[DFT-r2SCAN] amorphous In-Zn mixed oxide with a molar In-to-Zn ratio of 1:5, O atom (bonded to 4 Zn; 2.93 Å from the defect) at an O vacancy (charge 0; the missing O was bonded to 3 In and 2 Zn; nearest metals In at 1.5 Å, Zn at 2.2 Å, Zn at 2.3 Å, In at 2.6 Å and In at 2.6 Å) (remark: not checked against measurements; a learned potential made the glass; with the core hole its sign may differ): initial-state O 1s binding-energy shift (relative to its element's mean in the defect-free film) = -0.39 eV, initial-state O 1s binding-energy shift (relative to the same atom without the defect) = 0.12 eV
[DFT-PBEsol] Cu [Fm-3m, cubic], atomic sulfur adsorbed on the (100) surface, unreconstructed, with the step along [011], on the vicinal (9 -1 1) surface with terraces 11.4 Å wide, one S per 7.6 Å of step (remark: not checked against measurements; the binding is too near zero to tell its sign): binding energy to the step (from its best terrace site to its best step site, positive if it gathers at steps) = 0.02 eV, change in the step energy per length (on moving the S from the terrace to the step) = -2 meV/Å, log10 of the ratio of its best step site's occupancy to its best terrace site's (dilute Boltzmann estimate at 25 °C) = 0.3, log10 of the ratio of its best step site's occupancy to its best terrace site's (dilute Boltzmann estimate at 200 °C) = 0.2, log10 of the ratio of its best step site's occupancy to its best terrace site's (dilute Boltzmann estimate at 400 °C) = 0.1